| Crystal | Space group | Method | Real permittivity ε′ at 633 nm | Imaginary part of the dielectric constant at a wavelength of 633 nm |
|---|---|---|---|---|
| Au₂Zn₃ | P3̄m1, #164 | r2SCAN | -6.7 | 19 |
| Sr₂Sn₂AsP | P4mm, #99 | r2SCAN+rVV10 | 6.1 | 10 |
| Mg₂Au₄ZnAl | R3̄m, #166 | r2SCAN | -20 | 29 |
| La₂In₃Si | Pmm2, #25 | r2SCAN | -2.2 | 15 |
| Hf₂CuSi | P2₁/m, #11 | r2SCAN | -1.5 | 14 |
| Mg₂RhAl₄Ge₂ | I4/mmm, #139 | r2SCAN | 22 | 21 |
| Pd2SbO6 | P42/mnm | r2SCAN | 4.4 | 3.0 |
| Au₆In₂Sn | C2/m, #12 | r2SCAN | -12 | 19 |
| Hf₄ZnAl | C2/m, #12 | r2SCAN | 7.1 | 26 |
| Mg₂AgZn₁₆ | R3m, #160 | r2SCAN | -24 | 34 |
| Nb₂VFe | P4/mmm, #123 | r2SCAN | 0.90 | 27 |
| Ca3Cu2In9 | Immm | r2SCAN | -3.6 | 26 |
| BaZn2Al6 | P4/mmm | r2SCAN | -24 | 37 |
| Ti₃Co₂Ni | P4/mmm, #123 | r2SCAN | 9.7 | 14 |
| SrCa₃Mg₈ | R3m, #160 | r2SCAN | -15 | 5.0 |
| Ag₅Br₄F₂ | C2/m, #12 | r2SCAN+rVV10 | 3.0 | 0.47 |